Computed values

MoBeP (Pnma) was studied in r²SCAN, where its bulk modulus equals 197 GPa. Within r²SCAN, KAgNpS3 (Cmcm) is found to have a bulk modulus of 33 GPa. Within r²SCAN+rVV10, EuCuSeF (P4/nmm) is found to have a bulk modulus of 73 GPa. Within r²SCAN+rVV10, TaFeBi (F-43m) (non-spin-polarized) is found to have a bulk modulus of 173 GPa. Within r²SCAN, Li2IrP (P63/mmc) is found to have a bulk modulus of 78 GPa. MnScSb2O6 (P1) was studied in r²SCAN+rVV10, where its bulk modulus equals 39 GPa. SmRh2In (Fm-3m) was studied in PBE, where its bulk modulus equals 123 GPa. Within r²SCAN+rVV10, RbTi(CO3)2 (P63/mmc) is found to have a bulk modulus of 61 GPa. Experimentally, AlAsO4 (trigonal, P3121) has a bulk modulus of 36 GPa. AlAsO4 (P2/c) was studied in PBE, where its bulk modulus equals 213 GPa. Within r²SCAN, tetragonal Pr2MoO6 (I41/acd) is found to have a bulk modulus of 110 GPa. HfIr2B2 (Fddd) was studied in r²SCAN, where its bulk modulus equals 243 GPa. SrCu2O2 (I41/amd) was studied in r²SCAN+rVV10, where its bulk modulus equals 87 GPa. Within r²SCAN+rVV10, FrCuNpTe3 (P21/m) is found to have a bulk modulus of 23 GPa. CaCeRhAs2 (P63mc) was studied in r²SCAN, where its bulk modulus equals 79 GPa. CaBe2Si2 (I4/mmm) was studied in r²SCAN, where its bulk modulus equals 83 GPa. Within r²SCAN+rVV10, CsK2Au3Bi2 (R-3m) is found to have a bulk modulus of 23 GPa. ZrVF6 (Fm-3m) was studied in r²SCAN, where its bulk modulus equals 84 GPa. Pd3Ga (Cmcm) was studied in PBE, where its bulk modulus equals 156 GPa. CsHoF4 (C2/m) was studied in r²SCAN+rVV10, where its bulk modulus equals 40 GPa. Within r²SCAN, GdCoIn5 (P4/mmm) is found to have a bulk modulus of 75 GPa. BiIn2Te2 (P-3m1) was studied in r²SCAN+rVV10, where its bulk modulus equals 23 GPa. Within r²SCAN, V3Ni3BeSi2 (P-62m) is found to have a bulk modulus of 181 GPa. Within r²SCAN, YMgSn (I4/mmm) is found to have a bulk modulus of 62 GPa. Within PBE, MnAu4 (I4/m) is found to have a bulk modulus of 132 GPa.